Calculated properties

With WC, we obtain for rhombohedral CsBrCl₂ [#166] a mean electron effective mass of 0.91 electron masses. Calculations on cubic KNaLiAlH₆ [#216] with r²SCAN yield a mean electron effective mass of 0.50 electron masses. With BLYP, we obtain for Sr2AuP [Fm-3m] a mean electron effective mass of 0.16 electron masses. With BEEF-vdW, we obtain for tetragonal K₂AlTlTe₄ [#121] a mean electron effective mass of 0.37 electron masses.